hydroxyl-covered wurtzite-type ZnO(0001) bearing 5.6 bridge-bonded OH groups per square nanometer, surface O atom (bonded to H and 2 Zn; 0.2 Å above the adsorbate-free surface's top heavy atom; one of 2 alike) beside intact adsorbed pyridine, 0.92 nm⁻² coverage; r²SCAN on r²SCAN+rVV10 geometries (remark: the slab has an unscreened polarization field; a bond of the surface opens); ground-state Bader charge of O: -1.27 e; final-state Bader charge of O, including the core-hole charge: -0.80 e; max–min spread in initial-state O 1s chemical shifts among like atoms: 0.05 eV
sphalerite ZnTe, Zn-site Al complexed with Zn-site Al (Al$_\text{Zn}$–Al$_\text{Zn}$), charge 0, Cs symmetry, local vibrational mode: the 5th highest of 5, shared by the defect's Al and Al; DFT (r2SCAN); harmonic vibrational frequency: 225 1/cm
amorphous In-Ga-Zn-O (In:Ga:Zn = 2:1:3), In atom (neighbours O at 2.06, 2.08, 2.16, 2.25 and 2.40 Å; nearest metal Zn at 3.23 Å; 2.36 Å from the defect) at interstitial H (charge +1; as a hydroxyl; nearest metals In at 2.4 Å, Zn at 2.4 Å, Zn at 2.5 Å, Zn at 2.6 Å and Zn at 2.7 Å); DFT (r2SCAN) (remark: such values missed their lab check, which had only other elements; a learned potential made the glass); ¹¹⁵In C_Q: -222 MHz; quadrupolar asymmetry parameter η$_{Q}$: 0.87
5-atom indium cluster on the bare (110) surface of rutile TiO$_{2}$, lowest total energy among the structures sampled, no cluster-surface reaction; rev-vdW-DF2 (remark: the same calculation in r2SCAN+rVV10 missed its lab check; a larger cell may hold a lower, longer shape; depends on the slab's thickness); energy gain per atom on clustering of isolated adatoms (positive if clustering is favourable): -0.46 eV; per-atom atomization energy of the supported cluster, to free atoms and the bare surface: 2.22 eV
reaction Cu(hfac)2(g) + 2 [Al(CH3)2Cl]2(g) + 21/2 H2(g) → CuAl(s) + Al(hfac)(CH3)2(g) + 2 Al(CH3)Cl2(g) + CH3CCH(g) + C2H4(g) + 4 CH4(g) + 2 H2O(g) + 6 HF(g), hfac: hexafluoroacetylacetonate; ωB97M(2) with measured sublimation enthalpies and rev-vdW-DF2's formation energy of the solid (remark: the same calculation in ωB97M-V missed its lab check); Δ$_{r}$H(298 K): -5.38 eV
alpha-quartz GeO$_{2}$, Ge-site Al complexed with an O monovacancy (Al$_\text{Ge}$–V$_\text{O}$), charge 0, spin 1/2, about C1 symmetry, nucleus: Al with 4 O at 1.69 to 1.97 Å, part of the defect, 4.35 Å from the atom with the most spin; hybrid DFT (HSE06); aluminum-27 nuclear quadrupole coupling eQV_zz/h: 17.4 MHz; electric field gradient asymmetry parameter: 0.15; spin density integrated over the atom's Voronoi cell: 0.001 electrons
an adatom of Sn on free-standing monolayer phosphorene; r²SCAN+rVV10 (remark: such values missed their lab check); (+/0) thermodynamic transition level above the valence band edge: 0.37 eV; (+/0) thermodynamic transition level below the conduction band edge: 0.67 eV; ε(+1/0) vs. vacuum: -4.83 eV
MoN (Pnma), Au in an interstitial position (Au$_\text{i}$); RPBE on r²SCAN geometries (remark: not checked against measurements; the perfect host can distort, which makes this less sure; it pushes an atom of N off its site); heat of solution of Au from bulk gold: 8.68 eV
Al4Sb3As (P-43m), Sc on Al's site, an ordered alloy, with the pure elements as reservoirs; r²SCAN+rVV10 with HSE06 band edges (remark: not checked against measurements); defect formation energy E^f for a mid-gap Fermi level: -0.43 eV; most stable charge state with the Fermi level at midgap: 0.00 e
Mo(110) (clean surface), O atom (bonded to C) of intact adsorbed Co(CO)3(NO), 0.89 nm⁻² coverage; r²SCAN on r²SCAN+rVV10 geometries (remark: a charge-transfer final state, so the main line may lie higher); final-state Bader charge of O, including the core-hole charge: -0.72 e; Bader electron gain ΔN of the adsorbate in response to core ionization (overestimates the transferred charge): 0.86
2D SiTe (monolayer, SnS prototype), undistorted form, lattice and atoms fully relaxed; r²SCAN+rVV10 (remark: not checked against measurements; the gap closes away from the polar form, so it's sensitive to the k-mesh; the gap closes, so it's sensitive to the k-mesh); energy difference ΔE relative to the polar phase: 98.75 meV per 4-atom cell
SiH$_{3}$SiH$_{2}$ adsorbed on Si-terminated CoSi$_{2}$(111) precovered with 2.7 cyclopentadienyl (Cp) per nm², A = 1.49 nm²; rev-vdW-DF2 (remark: the layer rearranges into a higher form than its reference, and a lower one may exist; the search may have missed a lower arrangement of the layer); net Bader charge of the adsorbate: -0.14 e; work function change upon adsorption, ΔΦ: 0.49 eV; highest harmonic wavenumber of the adsorbate: 2155 1/cm
HfZrO$_{4}$ (Pc), Hf-site Si complexed with Hf-site W (Si$_\text{Hf}$–W$_\text{Hf}$), polar orthorhombic phase, Hf and Zr in alternate (001) planes, charge +1, spin 1/2, about C1 symmetry, nucleus: O with 1 W at 2.04 Å, 2 Zr at 2.17 to 2.26 Å and 1 Hf at 2.30 Å, 2.04 Å from the atom with the most spin; r²SCAN on HSE06 geometries (remark: in a test radical the isotropic part was over 25% off the all-electron value); isotropic ¹⁷O hyperfine constant A$_{iso}$: -3.99 MHz; ¹⁷O anisotropic HFCC A$_{aniso}$ (A∥ = A$_{iso}$ + 2A_aniso): -5.23 MHz
the aqueous cleavage of the Si-O bond of Si(OSiH3)(OH)2-OSiH3 (a cluster model of SiO2) by water, 2 further explicit waters, in pure water, an alternative to the lowest path found, associative path; DLPNO-CCSD(T)/CBS//B3LYP-D4 plus ωB97M-V/SMD solvation (remark: this method missed its lab check); effective activation Gibbs energy at 25 °C (maximum rise above the lowest preceding minimum, reactants included): 107.5 kJ mol⁻¹
amorphous GaZnO_x (Ga/Zn = 2/1), Zn atom (bonded to 4 O; to 5 O without the defect; 2.34 Å from the defect) at an O vacancy (charge 0; the missing O was bonded to 2 Ga and 1 Zn; nearest metals Ga at 1.4 Å, Ga at 1.7 Å, Zn at 2.3 Å, Ga at 3.1 Å and Ga at 3.1 Å); LAK on r²SCAN geometries (remark: such values missed their lab check; a learned potential made the glass); C_Q(⁶⁷Zn): 20.6 MHz
m-HfO$_{2}$, O-site F complexed with O-site S (F$_\text{O}$–S$_\text{O}$), lowest-energy configuration for each charge state; hybrid DFT (HSE06) (remark: the pair may not be bound; not checked against measurements); relaxation volume for q = +3, E$_{F}$ at the VBM: 8.9 Å³; trace of the relaxation volume tensor for q = +3, E$_{F}$ at the CBM: 9.1 Å³; strain derivative of the defect formation energy, dE_f/dε, for biaxial tension in the (001) plane, q = +3, E$_{F}$ at the VBM: -176 meV/%; slope of defect formation energy vs. tensile strain, uniaxial stress along [100], charge +3, Fermi level at the valence band edge: 9 meV/%
NbAl3 (I4/mmm), Ge on Nb's site, rich limits set by the pure elements or spontaneous vacancies, ignoring other compounds; PBEsol on r²SCAN geometries (remark: not checked against measurements); heat of solution of bulk germanium at the Nb-rich limit: 3.72 eV; heat of solution of bulk germanium at the Al-rich limit: 2.02 eV
4H-SiC, C-site B complexed with a Si monovacancy (B$_\text{C}$–V$_\text{Si}$), C(h) and Si(h) sites, M = 0 μB (q = +1) and 1 μB (q = 0); HSE06 + one-dimensional multiphonon theory (remark: one charge is never the lowest (negative U); the same atoms are lower as another defect; the spin is unsure; it has rearranged away from the named sites; the carrier changes its orbital on the way; from an extrapolated curve; such values missed their lab check badly, and real capture can be far faster); direct nonradiative multiphonon electron capture cross section at T = 300 K, initial charge state +1: 1.4e-14 cm²; direct nonradiative multiphonon electron capture cross section at T = 150 K, initial charge state +1: 2.1e-14 cm²; direct nonradiative multiphonon electron capture cross section at T = 450 K, initial charge state +1: 1.2e-14 cm²; direct multiphonon electron capture coefficient at 300 K for the defect in charge state +1: 2.8e-07 cm³/s; thermal activation energy of σ$_{n}$ near 300 K, electron capture at q = +1: -0.01 eV
a-MgAl$_{2}$O$_{4}$, one Kr atom, static, min.-energy site, 1 cell, d(center–nearest atom) = 1.63 Å in pristine glass, min. contact d(Kr···O) = 2.63 Å; r²SCAN+rVV10 (remark: a learned potential made the glass; bonds of the glass change); highest harmonic eigenfrequency of the guest with the glass immobilised: 180 1/cm; harmonic vibrational frequency of the guest's 2nd highest mode with the glass atoms frozen: 150 1/cm; 3rd highest harmonic vibrational wavenumber of the guest in the rigid glass: 140 1/cm
m-ZrO$_{2}$, Zr-site Mg complexed with Zr-site Sc (Mg$_\text{Zr}$–Sc$_\text{Zr}$), charge state -1; DFT (r2SCAN); q$_{Bader}$(O) at 3.1 Å from the defect centre (mean of 2 atoms, lower-valued of 2 distinct sets there): -1.33 e; net Bader charge of one oxygen atom located 3.1 Å from the center of the defect, for the higher-valued of 2 kinds of site there: -0.77 e; O Bader charge (one atom, 3.2 Å from the defect center): -1.32 e; O Bader charge (one atom, 3.8 Å from the defect center): -1.35 e; O Bader charge (one atom, 3.9 Å from the defect center): -1.38 e; Zr Bader charge (one atom, 4.4 Å from the defect center): 2.65 e
a single H adatom on Pd(111); DFT (PBEsol) (remark: the same calculation in r2SCAN+rVV10 missed its lab check on barriers); minimum activation energy for surface diffusion by hopping: 0.168 eV
quartz (SiO$_{2}$) (P3$_{2}$21), Si-site Ga complexed with Si-site Sn (Ga$_\text{Si}$–Sn$_\text{Si}$), lowest-energy configuration for each charge state; DFT (r2SCAN) (remark: the supercell may bias an open shell's anisotropy; not checked against measurements); slope of the defect formation energy versus biaxial strain in the (001) plane (tensile positive) for charge state 0: -91 meV/%; rate of change of the formation energy with uniaxial-stress tensile strain along [100], q = 0, lowest value over orientations: -63 meV/%; highest slope of formation energy vs. tensile strain among defect orientations, uniaxial stress along [100], charge 0: -15 meV/%
Ge(111)–H (one H per surface Ge) after uptake of 7.2 O per nm², reaction H2O(g) → O(surface) + H2(g), cell area 1.25 nm²; RPBE//r²SCAN+rVV10 (remark: r2SCAN+rVV10 missed its lab check on metals); mean energy of reaction for building up this coverage from zero: 0.06 eV
near-interface Sn_Si in SiO$_{2}$/4H-SiC (polar faces), 1.2 Å into the amorphous SiO2 from interface 2, the C face, (000-1), of 4H-SiC against SiO2, at a site bonded to 1 C + 3 O; hybrid DFT (HSE06) (remark: one site in one model; its depth differs with its charge; this method missed its lab check); isotropic C-13 hyperfine parameter of the atom with the largest spin population, charge -1: 123.7 MHz